First-principles data

| Compound | Space group | System | Functional | Remark | Result |
|---|---|---|---|---|---|
| ZrMo3S8 | P-6m2 | bismuth on the molybdenum site (BiMo) (site 2 of 2), substituted fraction x = 1/9 | HISS | - | density of states within about 0.4 eV of the Fermi energy 0.143 states/eV per atom |
| TiWNiCu | P4mm | - | HSE06 | - | density of states within about 0.4 eV of the Fermi energy 0.533 states/eV per atom; degree of spin polarisation around EF 19.13 %; largest on-site spin moment 0.676 μB |
| Sr2Al3Sn | R-3m | Na substituting for Sr, 1 in 8 | r2SCAN | - | density of states within about 0.4 eV of the Fermi energy 0.393 states/eV per atom |
| MgInVO4 | Imma | - | OFR2 | - | density of states within about 0.4 eV of the Fermi energy 0.338 states/eV per atom; degree of spin polarisation around EF 99.98 %; largest on-site spin moment 1.829 μB |
| Ti4Ni4Ge3Si5 | Pm | platinum on the nickel site (PtNi) (site 1 of 4), substituted fraction x = 1/8 | PBEsol | - | density of states within about 0.4 eV of the Fermi energy 0.660 states/eV per atom |
| ScTe | P4/nmm | neutral tellurium interstitial (Te_i), 32 atoms per supercell | PBEsol | - | density of states within about 0.4 eV of the Fermi energy 0.663 states/eV per atom |
| 6R-TaSe2 | - | copper on the tantalum site (CuTa) (site 1 of 2), substituted fraction x = 1/8 | rVV10 | doubtful: the cells may differ in a second way, such as a distortion that only some of them made, so their differences needn't come from the stated change | density of states within about 0.4 eV of the Fermi energy 0.577 states/eV per atom |
| α-Ta2C | - | gallium on the tantalum site (GaTa), 16.7% Ga-doped | WC | - | density of states within about 0.4 eV of the Fermi energy 0.388 states/eV per atom |
| Fe4PdPt4 | I4/mmm | - | PBEsol | - | density of states within about 0.4 eV of the Fermi energy 1.007 states/eV per atom; degree of spin polarisation around EF -40.97 %; largest on-site spin moment 2.900 μB; enthalpy of mixing ΔH_mix from the I4/mmm end members Fe4Pd5 and Fe4Pt5 -3.428 meV per atom |
| MnFeRh4Al2 | P4/mmm | magnesium on the manganese site (MgMn), substituted fraction x = 1/4 | PBEsol | - | density of states within about 0.4 eV of the Fermi energy 0.480 states/eV per atom; degree of spin polarisation around EF -16.33 %; net spin magnetization integrated over the cell 30.82 μB; largest on-site spin moment 3.598 μB |
| Heusler ScCu2Ga | Fm-3m | - | BLYP | - | density of states within about 0.4 eV of the Fermi energy 0.359 states/eV per atom |
| Ir2AlInO8 | P-1 | - | r2SCAN | - | density of states within about 0.4 eV of the Fermi energy 0.442 states/eV per atom; enthalpy of mixing ΔH_mix from the P21/c end members IrInO4 and IrAlO4 26.43 meV per atom |
| MgY2Rh4P3 | C222 | antimony on the phosphorus site (SbP) (8-fold site), substituted fraction x = 1/9 | AM05 | - | density of states within about 0.4 eV of the Fermi energy 0.475 states/eV per atom |
| ZrTi3V2C6 | C2/m | - | r2SCAN | - | density of states within about 0.4 eV of the Fermi energy 0.347 states/eV per atom |
| Ta2NbV2N5 | P3m1 | molybdenum on the vanadium site (Mo_V) (site 1 of 2), substituted fraction x = 1/8 | HSE06 | - | density of states within about 0.4 eV of the Fermi energy 0.077 states/eV per atom |
| Mg3Ag3Sn | P63/m | - | optB88-vdW | - | density of states within about 0.4 eV of the Fermi energy 0.292 states/eV per atom |
| CsCl-type RhIn | Pm-3m | Sn substituting for Rh, 1 in 16 | HSE06 | - | density of states within about 0.4 eV of the Fermi energy 0.404 states/eV per atom |
| WC-type MoP | - | ruthenium on the molybdenum site (RuMo), substituted fraction x = 1/27 | r2SCAN | - | density of states within about 0.4 eV of the Fermi energy 0.380 states/eV per atom |
| tetragonal YSi2 | - | magnesium on the silicon site (MgSi), substituted fraction x = 1/20 | rev-vdW-DF2 | - | density of states within about 0.4 eV of the Fermi energy 0.417 states/eV per atom |
| HfZrVS6 | R3 | - | r²SCAN+D3(BJ)-ATM | - | density of states within about 0.4 eV of the Fermi energy 0.346 states/eV per atom; degree of spin polarisation around EF 84.48 %; largest on-site spin moment 1.179 μB |
| Y3Pt2Zn9 | C2/m | neutral yttrium vacancy (VY) (next to 2 Pt and 14 Zn), 28 atoms per supercell | r²SCAN+SOC | - | density of states within about 0.4 eV of the Fermi energy 0.432 states/eV per atom |
| ordered Sr4.5Ca0.5Si3 | C2/m | barium on the strontium site (BaSr) (4-fold site), substituted fraction x = 1/18 | vdW-DF | - | density of states within about 0.4 eV of the Fermi energy 0.488 states/eV per atom |
| Sc2Rh5B2Si | P4/mbm | germanium on the silicon site (GeSi), substituted fraction x = 1/4 | r²SCAN+SOC | - | density of states within about 0.4 eV of the Fermi energy 0.250 states/eV per atom |
| Mg3Ir2ZnSi2 | Cm | - | r2SCAN | - | density of states within about 0.4 eV of the Fermi energy 0.215 states/eV per atom |